* CuPtAsS2 (Cmc21), neutral point defect V_S (next to 1 As, 2 Cu and 1 Pt), calculated in a cell of 30 atoms: r2SCAN (remark: doubtful: the average over energy may be far from the value at the Fermi level itself, and can even change the other way) electronic DOS in a window of about ±0.4 eV centered on the Fermi energy 0.243 states/eV per atom
* Mo3Ta2HfC6 (Pm): PET-OMat-S (machine-learned potential) formation energy -0.3 eV/atom
* NbTaNa2O6 (R3): PBEsol ρ 5.808 g/cm^3, avg. NN distance rNN 2.020 Å, cell parameter a 5.492 Å, lattice parameter c 13.65 Å, average distance from Nb to its 6 nearest neighbors 1.984 Å, average distance from Ta to its 6 nearest neighbors 1.988 Å
* 4H-PbI2 (P63mc), 2D sheet, 3-layer: GLLB-SC average electron effective mass 0.28 m_e